Crystal  Symmetry  Case  Method  Remark  Result
AgSiAs  R3m, rhombohedral  -  GGA-PBEsol  -  V/N 23 Å³/atom
Cu$_{3}$RhAl$_{4}$  Im-3m, cubic  -  r²SCAN+rVV10  doubtful: it includes the strain energy of another functional's geometry  RhAl–CuAl mixing energy (Pm-3m endmembers as reference) -54.36 meV/atom
GaAl4PSb4  R3m  -  HSEsol  -  calculated bandgap energy 0.8 eV
double perovskite Ba$_{2}$LuSbO$_{6}$  -  -  revTPSS  -  V/N 14 Å³/atom
TaW$_{3}$  Immm, orthorhombic  biaxially strained by -2% in the (001) plane  PET-OMAD-S (machine-learned potential)  -  V/N 16 Å³/atom
Sc$_{2}$Au$_{3}$In$_{2}$  R-3m, rhombohedral  fixed Sc$_{2}$Rh$_{3}$In$_{2}$ cell  r²SCAN  -  average nearest-neighbor distance ⟨d$_{NN}$⟩ 2.701 angstrom; average distance from the Au site to the atoms in its nearest-neighbour shell 2.888 angstrom
VMo  Pm-3m, cubic  -  PBEsol+SOC  -  calculated bandgap energy 0.0 eV
Sc$_{2}$CdGa$_{3}$  P3m1, trigonal  -  HSE06  -  DOS within ~0.2 eV of E$_{F}$ 0.338 states/eV per atom